crystal; symmetry; method; E_form [eV atom⁻¹]
MnV2O5; P-1; PBE+U; -2.35